Calculated properties

- TiLaO2S (space group P4/mmm): r2SCAN meta-GGA lattice parameter a 3.990 Å, cell parameter along the c axis 4.765 Å, calculated density 5.490 g cm⁻³, average nearest-neighbor distance 2.238 Å